SevenNet-0 (machine-learned potential) predicts that Sr₂CaZn (No. 99) has a Hill shear modulus of 8.75 GPa, a Young's modulus (Voigt–Reuss–Hill average) of 22.56 GPa, an elastic stiffness coefficient c11 of 32.20 GPa, an elastic stiffness coefficient c12 of 8.06 GPa, an elastic stiffness coefficient c13 of 12.51 GPa and an elastic stiffness coefficient c33 of 30.49 GPa.
GGA-PBEsol predicts that HfSiGe₂O₈ (No. 47) has an atomic volume of 10 A^3/atom.